| crystal | system | functional | remark | adsorption energy of the intact molecule, negative when bound [eV] |
|---|---|---|---|---|
| methylated amorphous SiO2 (a model of SiOCH), with 2.8 Si-CH3 and 1.4 OH per nm², carrying the product of O-H* + RuCpEt(CO)2 → O-RuEt(CO)2* + CpH | H2 adsorbed, slab cell with a surface area of 1.45 nm² | HSE06-D3(BJ)//r2SCAN+rVV10 | not checked against measurements; one patch of a glass that a learned potential made; the adsorbed molecule has a nearly broken bond; the slab may have a lower form | -0.09 |